DFT results

formula; symmetry; case; measured; theory; remark; result
AgCuSn intermetallic; #139; (001) slab, 12.6 Å thick; -; PET-MAD-S 1.6 (machine-learned potential); -; specific surface energy 0.5 J/m²
HfVS4; P2/m; -; -; PBEsol; -; "density of states within about 0.2 eV of the Fermi energy 0.462 states/eV per atom; DOS spin polarization near EF 84.28 %; maximum local spin moment 1.270 Bohr magnetons"
SrHf3O6; R3m; -; -; PBE; -; density of states within about 0.4 eV of the Fermi energy 0.366 states/eV per atom
ordered W0.5Mo0.5Si2(100) surface; #12; 3.9 Å thick; -; PBEsol; -; "mean nearest-neighbour (NN) spacing 2.495 Å; z_max − z_min of the slab's atomic positions 2.455 Å; minimum interatomic distance 2.456 Å"
PtSeTe; P3m1; (11-20) surface, 3.9 Å film; -; PBE; -; calculated lowest direct bandgap 1.059 eV
M-type lutetium tantalate; #15; -; -; PBE; -; minimum interatomic distance 1.870 Å
ordered Ta0.25Nb0.75As0.25P0.75; #25; -; -; PBEsol; doubtful: the average over energy may be far from the value at the Fermi level itself, and can even change the other way; density of states within about 0.4 eV of the Fermi energy 0.260 states/eV per atom
NbSbF; R3m; (11-20) surface, 4.6 Å film; -; PBE; -; specific surface energy 0.4 J/m²
niobium molybdenum sulfide NbMoS4; #8; -; -; PBE+D3(BJ); -; density of states within about 0.4 eV of the Fermi energy 0.360 states/eV per atom
tetragonal Ba-122(101) surface; #139; 7.6 Å thick; -; r2SCAN; doubtful; density of states within about 0.2 eV of the Fermi energy 0.916 states/eV per atom
R-niobium(V) oxide(100) surface; #12; 6.5 Å thick; Nb2O5 (phase not stated): electron affinity = 4.25 eV (from conduction band minimum versus vacuum); PBE; -; electron affinity 3.9 eV
ordered Ge0.125Si0.875; #146; -1.5% biaxial epitaxial strain on (0001), i.e. {111} referred to the cubic parent cell; -; PBEsol; -; density of states within about 0.4 eV of the Fermi energy 0.141 states/eV per atom